Simulation summary

Q: What does PBE give for the (10-10) CsNiCl3-type CsCdBr₃ surface (thickness t = 6.8 Å)?
A: The ionization energy is 5.81 eV.